First-principles data

[r²SCAN+rVV10] a-Ta2O5, reaction Ta-O + HF → Ta-F + H-O of one molecule with one Ta-O bond, single typical site: bond length 2.07 Å, Ta under attack with 6 O neighbors, departing O with 3 Ta neighbors and angles to the bond of 106° and 106° (remark: a learned potential made the glass): calculated gap of the cell at Γ (before the molecule comes) = 3.66 eV, calculated gap of the cell at Γ (with the molecule beside it, before it reacts) = 3.66 eV
[B2GP-PLYP-D3(BJ)//ωB97X-D3(BJ)] the gas-phase dissociative electron attachment e⁻ + GeCl(NMe2)2 → GeCl(NMe2)⁻ + NMe2 (remark: not checked against measurements): thermochemical threshold energy at 0 K = 0.46 eV